Relaxed structures from a DFT study of atomic O adsorbed on Si/Ti-terminated C54-TiSi2(131) (axes a < b < c)

They can include metastable forms and reference structures, such as a clean host or a free molecule. Learned potentials proposed many of the starting structures, and made any amorphous part.

A slab (OSi48Ti24), relaxed in rev-vdW-DF2 with the first 36 atoms held:
73
Lattice="11.2998 0 0 -0.3276 9.7828 0 0 0 22.5" pbc="T T F"
Ti 2.534 0.134 6.02
Si -0.004 1.211 6
Si 8.731 2.317 6.04
Ti 6.192 3.394 6.02
Si 3.653 4.472 6
Si 1.088 5.578 6.04
Ti 9.849 6.655 6.02
Si 7.311 7.733 6
Si 4.746 8.839 6.04
Si 6.667 0.95 6.576
Si 4.103 2.057 6.615
Ti 1.564 3.134 6.596
Si 10.325 4.211 6.576
Si 7.76 5.317 6.615
Ti 5.221 6.395 6.596
Si 2.682 7.472 6.576
Si 0.117 8.578 6.615
Ti 8.879 9.656 6.596
Si 4.083 0.167 8.302
Si 1.518 1.274 8.342
Ti 10.279 2.351 8.322
Si 7.74 3.428 8.302
Si 5.175 4.535 8.342
Ti 2.636 5.612 8.322
Si 0.098 6.689 8.302
Si 8.832 7.796 8.342
Ti 6.294 8.873 8.322
Si 8.189 1.013 8.918
Ti 5.651 2.09 8.898
Si 3.112 3.168 8.878
Si 0.547 4.274 8.918
Ti 9.308 5.351 8.898
Si 6.769 6.428 8.878
Si 4.204 7.535 8.918
Ti 1.666 8.612 8.898
Si 10.427 9.69 8.878
Si 0.511 2.392 10.642
Si 4.179 5.654 10.624
Si 7.823 8.913 10.61
Si 5.587 0.256 10.676
Ti 3.039 1.331 10.688
Si 9.255 3.519 10.678
Ti 6.71 4.588 10.702
Si 1.623 6.784 10.679
Ti 10.358 7.846 10.68
Ti 9.721 1.043 11.227
Si 7.206 2.135 11.157
Ti 2.094 4.311 11.204
Si 10.895 5.403 11.18
Ti 5.744 7.565 11.216
Si 3.239 8.671 11.191
Si 0.649 9.758 11.201
Si 4.603 3.267 11.285
Si 8.265 6.532 11.275
Ti 7.121 0.265 12.872
Si 4.672 1.289 12.916
Si 1.987 2.474 12.949
Ti 10.796 3.533 12.927
Si 8.343 4.556 12.915
Ti 3.147 6.8 12.889
Si 0.692 7.802 12.895
Si 9.261 8.965 12.939
Si 5.626 5.737 12.981
Ti 2.527 0.012 13.446
Ti 6.202 3.268 13.439
Ti 9.875 6.524 13.448
Si -0.018 0.928 13.501
Si 8.677 2.116 13.517
Si 3.636 4.316 13.487
Si 1.101 5.367 13.515
Si 7.273 7.569 13.498
Si 4.744 8.639 13.528
O 10.264 2.143 14.378

A slab (OSi48Ti24), relaxed in rev-vdW-DF2 with the first 36 atoms held:
73
Lattice="11.2998 0 0 -0.3276 9.7828 0 0 0 22.5" pbc="T T F"
Ti 2.534 0.134 6.02
Si -0.004 1.211 6
Si 8.731 2.317 6.04
Ti 6.192 3.394 6.02
Si 3.653 4.472 6
Si 1.088 5.578 6.04
Ti 9.849 6.655 6.02
Si 7.311 7.733 6
Si 4.746 8.839 6.04
Si 6.667 0.95 6.576
Si 4.103 2.057 6.615
Ti 1.564 3.134 6.596
Si 10.325 4.211 6.576
Si 7.76 5.317 6.615
Ti 5.221 6.395 6.596
Si 2.682 7.472 6.576
Si 0.117 8.578 6.615
Ti 8.879 9.656 6.596
Si 4.083 0.167 8.302
Si 1.518 1.274 8.342
Ti 10.279 2.351 8.322
Si 7.74 3.428 8.302
Si 5.175 4.535 8.342
Ti 2.636 5.612 8.322
Si 0.098 6.689 8.302
Si 8.832 7.796 8.342
Ti 6.294 8.873 8.322
Si 8.189 1.013 8.918
Ti 5.651 2.09 8.898
Si 3.112 3.168 8.878
Si 0.547 4.274 8.918
Ti 9.308 5.351 8.898
Si 6.769 6.428 8.878
Si 4.204 7.535 8.918
Ti 1.666 8.612 8.898
Si 10.427 9.69 8.878
Si 0.52 2.394 10.634
Si 4.183 5.658 10.627
Si 7.823 8.906 10.628
Si 5.596 0.263 10.681
Ti 3.044 1.334 10.684
Si 9.261 3.513 10.666
Ti 6.701 4.585 10.67
Si 1.612 6.787 10.693
Ti 10.37 7.841 10.662
Ti 9.732 1.05 11.175
Si 7.228 2.129 11.185
Ti 2.1 4.308 11.19
Si 10.906 5.396 11.178
Ti 5.744 7.567 11.232
Si 3.236 8.671 11.18
Si 4.617 3.256 11.27
Si 8.267 6.525 11.295
Si 0.621 9.773 11.274
Si 8.34 4.483 12.8
Ti 7.132 0.245 12.904
Si 4.681 1.295 12.928
Ti 10.784 3.541 12.908
Ti 3.153 6.804 12.884
Si 9.247 9.009 12.882
Si 1.984 2.497 12.973
Si 5.739 5.752 13.045
Si 0.691 7.8 12.962
Ti 2.533 0.014 13.443
Si 11.249 1.029 13.449
Si 3.635 4.329 13.446
Si 8.758 2.057 13.543
Ti 6.216 3.263 13.457
Si 1.123 5.364 13.526
Ti 9.797 6.523 13.529
Si 4.704 8.666 13.506
Si 7.231 7.643 13.806
O 8.422 6.873 14.745
